Fe$_{6}$O$_{7}$F$_{5}$ (P1, no. 1) by r2SCAN+U → computed lowest direct bandgap 0.85 eV
Ca$_{6}$AsP$_{2}$Cl$_{3}$ (C2/m, no. 12) by r2SCAN+rVV10 → conduction-band effective mass at 3° from the a axis 0.47 m₀, m$_{e}$* along b 0.48 m₀, m$_{e}$* at 3° from the ab-plane normal 0.50 m₀
Ba$_{4}$PdZn (C2/c, no. 15) by DFT (r2SCAN) → shortest Ba–Pd distance 3.19 Å, shortest Ba–Zn distance 3.44 Å
NpIr2B2C (I4/mmm) by DFT (r2SCAN) → interband contribution to ε$_{2}$ at 0.5 eV 23, interband contribution to ε$_{2}$ at 0.75 eV 23, interband contribution to ε$_{2}$ at 1 eV 26, interband contribution to ε$_{2}$ at 1.25 eV 26, interband contribution to ε$_{2}$ at 1.5 eV 25, interband contribution to ε$_{2}$ at 2 eV 18
Ni$_{5}$Ga$_{2}$Si (I4/mmm, no. 139) by DFT (r2SCAN) → density of states at the Fermi energy 0.42 per eV per atom
SrIrCl6 (C2/c) by r2SCAN+rVV10 → Ir 5d orbital occupancy per atom 7.1, mean energy of the filled iridium 5d states measured from the Fermi level -3.19 eV, Cl 3p orbital occupancy per atom 5.4, mean energy of the filled chlorine 3p states measured from the Fermi level -2.87 eV
Ac$_{2}$AgIn$_{3}$ (Cm, no. 8) by DFT (r2SCAN) → color coordinate L* 79, a* (CIELAB colour) -1, colour coordinate b* -1, CIELAB chroma 2
Ag$_{2}$FeCrO$_{4}$ (P$\bar{3}$m1, no. 164) by r2SCAN+U → mean Ag Bader volume 18.1 Å3, mean Fe Bader volume 7.5 Å3, mean Cr Bader volume 7.8 Å3, mean O Bader volume 11.6 Å3
C$_{15}$H$_{10}$KNO$_{5}$ (P2$_{1}$, no. 4) by r2SCAN+rVV10 → incompressibility 24 GPa
CaYPtZn (Amm2, no. 38) by DFT (r2SCAN) → single-crystal elastic constant C11 106 GPa, single-crystal elastic constant C12 61.6 GPa, single-crystal elastic constant C13 59.1 GPa, single-crystal elastic constant C22 84.6 GPa, single-crystal elastic constant C23 44.1 GPa, single-crystal elastic constant C33 84.3 GPa
RaCuCmSe$_{3}$ (Cmcm, no. 63) by r2SCAN+rVV10 → computed band gap in the presence of spin-orbit coupling 1.26 eV
NbSbF10 (P-1) by r2SCAN+rVV10 → EFG tensor eigenvalue V$_{zz}$ for Nb -12.5 ×10²¹ V/m², Nb-site field-gradient asymmetry parameter 0.49, modulus of the niobium nuclear quadrupole coupling e²Qq/h 96.6 MHz, highest nuclear quadrupole resonance frequency of niobium 15.8 MHz, EFG tensor eigenvalue V$_{zz}$ for Sb -9.23 ×10²¹ V/m², Sb-site field-gradient asymmetry parameter 0.71